Computed values

Q: What does r2SCAN give for the (102) surface of TlAgZn2Se4 (I-42m)?
A: The ionization potential is 5.73 eV.

Q: What does r²SCAN+rVV10 give for the (001) surface of NaLiNb2Te4 (C2/m)?
A: The work function is 2.13 eV.

Q: What does r²SCAN+rVV10 give for Mg3CdTe4 (P63/mmc)?
A: The magnetic moment is 0.00 μB/atom.

Q: What does r2SCAN give for MoNi6Si (Fm-3m)?
A: The density is 8.91 g/cm³, the energy above competing phases is 136 meV/atom, the cohesive energy is 4.89 eV/atom and the states at Fermi level is 0.67 per eV per atom.

Task: estimate the HSE06 result for Li11Sr4Ca4CuP4N16 (P1).
Answer: formation energy -0.86 eV/atom

Task: estimate the r²SCAN+rVV10 result for AgBiI4 (P4122).
Answer: density 6.02 g/cm³, energy above competing phases 2 meV/atom and cohesive energy 2.35 eV/atom

Task: estimate the HSE06 result for Ag2BeGeS4 (Pmn21).
Answer: magnetic moment 0.00 μB/atom

Q: What does r2SCAN give for the (0001) surface of Sc5Pt3 (P63/mcm)?
A: The adsorption energy of whole CH4 in r2SCAN is -0.25 eV.

Task: estimate the r²SCAN+rVV10 result for W2Te3Se (Cmce).
Answer: calculated band gap 0.98 eV

Task: estimate the r2SCAN result for the (311) face of Ba2ZnTaO6 (Fm-3m).
Answer: surface energy 0.78 J/m2

Q: What does r2SCAN give for the (11-3) face of HfTi4N (C2/c)?
A: The surface energy is 2.31 J/m2.

Q: What does HSE06 give for AgCuSb2S4 (C2/c)?
A: The calculated least direct gap is 2.27 eV.